Calculated properties

1. cesium bromide (I4/mmm), neutral cesium monovacancy, (001)-oriented, in-plane biaxial strain of -1.5%, supercell size 32 atoms: DFT-PBE mean outward shift of the defect site's first shell of neighbours 0.147 Å, largest shift of a host atom 0.190 Å
2. ordered PbS0.5Se0.5 (R-3m), neutral selenium-on-sulfur antisite defect, supercell size: 28 atoms: DFT-PBE mean outward shift of the defect site's first shell of neighbours 0.057 Å, largest shift of a host atom 0.058 Å
3. ordered Hf0.5Ti0.5Si2 (Amm2), neutral titanium monovacancy, supercell size: 30 atoms: DFT-PBEsol mean outward shift of the defect site's first shell of neighbours -0.092 Å, largest shift of a host atom 0.159 Å
4. Y2GeSiO7 (Cm), neutral silicon monovacancy, supercell size: 55 atoms: DFT-PBEsol mean outward shift of the defect site's first shell of neighbours 0.142 Å, largest shift of a host atom 0.593 Å
5. monoclinic lanthanum tantalate, neutral oxygen monovacancy (site 4 of 4), supercell size: 24 atoms: DFT-PBEsol mean outward shift of the defect site's first shell of neighbours 0.026 Å, largest shift of a host atom 0.119 Å
6. InGaAl4N6 (P3m1), neutral nitrogen monovacancy (site 1 of 6), supercell size: 36 atoms: DFT-PBE mean outward shift of the defect site's first shell of neighbours -0.021 Å, largest shift of a host atom 0.360 Å
7. ordered MgSn0.5Si0.5N2 (I-4), neutral tin-on-silicon antisite defect, supercell size: 32 atoms: DFT-PBEsol mean outward shift of the defect site's first shell of neighbours 0.263 Å, largest shift of a host atom 0.266 Å
8. InGa4As5 (Cm), neutral As vacancy (site 2 of 5), 30-atom cell: DFT-PBE mean outward shift of the defect site's first shell of neighbours -0.101 Å, largest shift of a host atom 0.686 Å
9. magnesium sulfide (P63mc), neutral magnesium monovacancy (site 2 of 4), supercell size: 48 atoms: DFT-PBEsol mean outward shift of the defect site's first shell of neighbours 0.055 Å, largest shift of a host atom 0.089 Å
10. alpha-silicon nitride, neutral nitrogen monovacancy (site 1 of 4), supercell size: 28 atoms: DFT-PBEsol mean outward shift of the defect site's first shell of neighbours -0.057 Å, largest shift of a host atom 0.204 Å
11. MgCd4Se5 (Cm), neutral Se vacancy (site 1 of 5), 30-atom cell: DFT-PBE mean outward shift of the defect site's first shell of neighbours -0.226 Å, largest shift of a host atom 0.712 Å
12. BiSbTe3 (P-1), neutral Bi-on-Sb antisite, 30-atom cell: PBE+D3(BJ) mean outward shift of the defect site's first shell of neighbours 0.055 Å, largest shift of a host atom 0.084 Å